Ge6SnTe8 (R-3), sheet, 2 layers by N12 => ionisation energy 4.71 eV
In5NAs3Sb (R3m), (11-20) surface, 6.3 Å film by r2SCAN meta-GGA => ionisation energy 5.06 eV
(110)-oriented NaAlSe2 surface (I-42d), slab thickness = 4.7 Å by MVS => ionisation energy 6.02 eV
silicon monotelluride (C2), free-standing 2D crystal, 3L by HSEsol (remark: doubtful: this k-mesh is coarse for a metal) => ionisation energy 4.48 eV
KBH4 (P42/nmc), (100) surface, 4.6 Å film by PBEsol+D3(BJ) => ionisation energy 6.61 eV
Pd3NiSe8 (C2/m), free-standing 2D crystal, layer number N = 1 by DFT (PBEsol) => ionisation energy 5.29 eV
(11-20)-oriented CdGa2HfO6 surface (P-3m1), slab thickness = 6.8 Å by r2SCAN+D3(BJ)-ATM => ionisation energy 5.87 eV
CrSeI (P21/m), sheet, 2 layers by r2SCAN meta-GGA => ionisation energy 5.57 eV
(010)-oriented CsSnFBr2 surface (P21/m), slab thickness = 13.1 Å by DFT (PBEsol) (remark: doubtful: the cells may differ in a second way, such as a distortion that only some of them made, so their differences needn't come from the stated change) => ionisation energy 5.29 eV
ordered WS1.5Te0.5, free-standing 2D crystal by r2SCAN+rVV10 (remark: doubtful) => ionisation energy 6.03 eV
PdCo2Ta4Se12, neutral vacancy on the selenium sublattice (site 6 of 6) in a sheet, supercell size: 38 atoms by DFT (PBEsol) => ionisation energy 5.18 eV
Na2Tl3Br5, (100)-oriented film, around 13 Å in thickness, indices relative to the ordered structure's axes, outermost Tl exchanged for In by HSE12+SOC => ionisation energy 6.44 eV
(100)-oriented ordered In0.75Ga0.25P surface (I-42m), slab thickness = 8.7 Å by DFT (PBEsol) => ionisation energy 5.30 eV
(010)-oriented LuH2O2Cl surface (P21/m), slab thickness = 5.2 Å by SCAN+rVV10 => ionisation energy 7.62 eV
(10-10)-oriented Rb2NaP surface (P63/mmc), slab thickness = 4.6 Å by DFT (PBEsol) => ionisation energy 1.80 eV
SrMnZrN3 (P21/m), (010) surface, 9.9 Å film by r2SCAN meta-GGA (remark: doubtful) => ionisation energy 2.98 eV
Ba3IrC3N3 (P63/m), (0001) surface, 11.4 Å film by DFT-LDA => ionisation energy 1.55 eV
(010)-oriented In2GaSb3 surface (Imm2), slab thickness = 20.3 Å by r2SCAN meta-GGA => ionisation energy 4.62 eV
(100)-oriented dicalcium plumbide surface (Pnma), slab thickness = 7.4 Å by DFT-LDA => ionisation energy 2.99 eV
(110)-oriented Cs2KIrF6 surface (Fm-3m), slab thickness = 12.8 Å by r2SCAN meta-GGA => ionisation energy 4.09 eV
BeCd2SeTe2 (Imm2), (010) surface, 6.4 Å film by HSEsol => ionisation energy 5.44 eV
(010)-oriented Cs2PdS2 surface (Immm), slab thickness = 7.4 Å by r2SCAN meta-GGA => ionisation energy 3.55 eV
(001)-oriented CsHg2GaSe4 surface (I222), slab thickness = 13.7 Å by r2SCAN+SOC => ionisation energy 5.74 eV
(001)-oriented Y2NiF8 surface (C2/m), slab thickness = 8.6 Å by HSEsol => ionisation energy 7.83 eV
In2AlAs3 (P63mc), (10-10) surface, 10.9 Å film by DFT-LDA => ionisation energy 5.11 eV
BaScAuS3 (P21/m), (010) surface, 7.8 Å film by DFT-LDA => ionisation energy 5.56 eV
(11-20)-oriented Ca2Au2PSb surface (P3m1), slab thickness = 8.9 Å by DFT (PBEsol) => ionisation energy 3.97 eV
(100)-oriented CuSn2GaO4 surface (C2/m), slab thickness = 11.3 Å by HISS => ionisation energy 5.35 eV
GdCrO4 (I41/amd), (110) surface, 5.1 Å film by r2SCAN meta-GGA => ionisation energy 5.33 eV
gallium(I) chloride (C2/m), free-standing 2D crystal, 4L by r2SCAN+D4 => ionisation energy 4.84 eV
Pb5CdSe6 (C2/m), (010) surface, 6.4 Å film by r2SCAN meta-GGA => ionisation energy 4.41 eV
(010)-oriented cesium fluoborate surface (Pnma), slab thickness = 8.7 Å by vdW-DF3-opt1 => ionisation energy 8.44 eV